{"compound": "(10-11)-oriented rhombohedral LiAc2Ir3 surface", "space_group": "R-3m, No. 166", "method": "DFT (PBE)", "surface energy σ [J/m²]": 1.08}